ωB97X-D3(BJ) run on gaseous Fe(CO)4(NH3), name: amminetetracarbonyliron finished: largest C-Fe-N angle = 180 degrees